Calculated properties

* boron nitride in F-43m, N primary knock-on atom (PKA), [0.17 -1 0.01] knock-on in a 184-atom cell at 0 K, 4-fold coordinated by B, launched 48° from the vector to a bonded neighbour, initial line of flight passing 0.6 Å from the N atom 3.6 Å ahead: r²SCAN molecular dynamics greatest distance of the primary recoil atom from its original site for an initial kinetic energy of 11.9 eV 0.94 Å, greatest distance of the primary recoil atom from its original site for an initial kinetic energy of 17.2 eV 1.23 Å, greatest distance of the primary recoil atom from its original site for an initial kinetic energy of 20.6 eV 1.44 Å, greatest distance of the primary recoil atom from its original site for an initial kinetic energy of 24.8 eV 1.82 Å, greatest distance of the primary recoil atom from its original site for an initial kinetic energy of 27.1 eV 2.00 Å, greatest distance of the primary recoil atom from its original site for an initial kinetic energy of 29.7 eV 3.16 Å
* amorphous HfO2 between Ti3AlC(001) electrodes, O vacancy (3.8 Å into the amorphous HfO2 from the electrode's outer plane; nearest its centre are Hf at 2.0 Å, Hf at 2.0 Å and Hf at 2.4 Å) in a stack: PBEsol on r²SCAN geometries (remark: atoms' shifts narrowly missed their lab check; one small model of the interface; the stack's own moments are left out) defect-induced O 1s XPS binding energy shift in the initial-state approximation, averaged over 2 atoms located 2.7 Å from the center of the defect 0.04 eV, defect-induced initial-state O 1s CLS of a single atom at 2.8 Å from the centre of the defect 0.09 eV, defect-induced O 1s XPS binding energy shift in the initial-state approximation, averaged over 3 atoms located 2.9 Å from the center of the defect 0.00 eV, defect-induced initial-state O 1s CLS of a single atom at 3.3 Å from the centre of the defect 0.03 eV, defect-induced initial-state O 1s CLS of a single atom at 3.4 Å from the centre of the defect -0.01 eV, defect-induced initial-state Hf 4f CLS of a single atom at 3.6 Å from the centre of the defect 0.04 eV
* (111) face of bare rhodium, ordered monolayer of the amine C8H19N (R-NH2 → RNH2*, R = octyl), grafting density 4.6 molecules/nm², 2 per simulation cell: rev-vdW-DF2 (remark: not checked against measurements) SAM formation energy per molecule vs the unfunctionalized surface and gas-phase precursor (negative if exothermic) -1.59 eV, reaction energy per unit area relative to the uncoated surface and gas-phase molecules (negative = favorable) -7.3 eV/nm², bare-surface work function Φ0 5.46 eV
* solid Sn(S2CNEt2)4, C2/c phase, molecular solid, 2 formula units in each primitive cell: PBE0-D4//rev-vdW-DF2 (remark: the same calculation in rev-vdW-DF2 missed its lab check on differences between like compounds; melting and decomposition are ignored; this method overstates metal-organics' vapor pressures, on average over tenfold) log10 of the 25 °C saturation vapor pressure in Pa -16.4, log10 of the 325 °C saturation vapor pressure in Pa 2.9, log10 of the 375 °C saturation vapor pressure in Pa 4.3, log10 of the 425 °C saturation vapor pressure in Pa 5.6, temperature giving 1 Torr saturation vapor pressure over the solid 575 K